DFT results

GGA-PBEsol predicts that a (10-11)-cut slab of FeSn (iron monostannide) (~8 Å thick, outermost Sn replaced by In) has a mean distance to the nearest neighbour of 2.542 Å, a height between the outermost atoms of 8.740 Å and a distance from a replaced site to the nearest atom of the rest of the film of 2.655 Å.
r2SCAN meta-GGA gives the BiMg8(001) surface (I4/mmm, tetragonal) (8.9 Å thick film) a mean distance to the nearest neighbour of 3.148 Å, a distance between the film's outermost nuclei of 6.834 Å and a shortest distance between two atoms of 3.121 Å.
r2SCAN meta-GGA predicts that the Co2Ge2Y(100) surface (I4/mmm, tetragonal) (7.8 Å thick film) has a mean distance to the nearest neighbour of 2.407 Å, a distance between the film's outermost nuclei of 6.409 Å and a shortest distance between two atoms of 2.248 Å.
GGA-PBEsol predicts that the Ni2Pu2Sn(100) surface (P4/mbm, tetragonal) (10.5 Å thick film) (remark: not the ground state) has a mean distance to the nearest neighbour of 2.594 Å, a distance between the film's outermost nuclei of 9.255 Å and a shortest distance between two atoms of 2.382 Å.